| crystal | space group | system | method | remark | result | observed |
|---|---|---|---|---|---|---|
| ordered K₀.₅Na₀.₅PbBr₃ | R3 | +2.4% uniaxial strain along [1-100] | LC-ωPBE | - | calculated VBM–CBM gap 7.94 eV | - |
| zinc-blende InP | F-43m | - | PBEsol | - | calculated VBM–CBM gap 0.57 eV | band gap 1.35 eV (cubic (-43m)) |
| K3CdH5 | I4/mcm | - | PBEsol | - | volume 18.2 Å³ per atom | - |
| RuRh2Pt | I-4m2 | - | PET-OMat-S (machine-learned potential) | - | lowest zone-center optical phonon frequency (negative if imaginary) 148.5 1/cm | - |
| PbSnSeTe | Pmm2 | - | PBEsol | - | ΔH_f -0.40 eV/atom | - |
| Ca₄Al₆O₁₃ (C4A3) | I4̄3m | - | MACE-MPA-0 (machine-learned potential) | - | lowest zone-center optical phonon frequency (negative if imaginary) 71.42 1/cm | - |
| ordered SrAuAs₀.₇₅P₀.₂₅ | Imm2 | - | PBEsol | without LO-TO splitting | ω_max(Γ) 309 1/cm | - |
| Ga2Al3As5 | Cm | -0.8% uniaxial strain along [100] | HSE06 | - | a 13.22 angstrom; lattice parameter b 4.023 angstrom; lattice parameter c 9.836 angstrom; density 4.326 g cm⁻³; average nearest-neighbor distance ⟨d_NN⟩ 2.452 angstrom; shortest Al–neighbor distance in the first coordination shell 2.449 angstrom | - |